Computed values

With r2SCAN+rVV10, without spin-orbit coupling, over all directions, we obtain for wurtzite aluminum nitride (space group P63mc) a conduction-band effective mass of 0.31 m_0.
With r2SCAN, without spin-orbit coupling, over all directions, we obtain for tricalcium aluminate (space group I4/mmm) a conduction-band effective mass of 0.76 m_0.
Calculations on AlGaZnO4 (space group Imma) with HSE06 with spin-orbit coupling where it matters, over all directions yield a conduction-band effective mass of 0.33 m_0.
With HSE06 with spin-orbit coupling where it matters, over all directions, we obtain for Mo2TaO6 (space group P42/mnm) (remark: without spin-orbit coupling) a conduction-band effective mass of 1.08 m_0.
With r2SCAN+rVV10, we obtain for WZ gallium arsenide a conduction-band effective mass of 0.09 m_0. Experiment gives GaAs (zinc blende, F-43m) an electron mass of 0.067 m_e (0 K).
Calculations on WBi3O7 (space group C2) with r2SCAN+rVV10 yield a conduction-band effective mass of 1.37 m_0.
Calculations on AgZnInSe3 (space group C2221) (carriers: both) with HSE06 with spin-orbit coupling where it matters, over all directions yield a conduction-band effective mass of 0.12 m_0.
With HSE06 with spin-orbit coupling where it matters, over all directions, we obtain for InScO3 (space group R3c) a conduction-band effective mass of 0.40 m_0.
Calculations on CsHgNO3Cl2 (space group P63/mmc) with r2SCAN+rVV10 yield a conduction-band effective mass of 1.11 m_0.
Calculations on zinc-blende magnesium selenide with r2SCAN+rVV10, without spin-orbit coupling, over all directions yield a conduction-band effective mass of 0.22 m_0.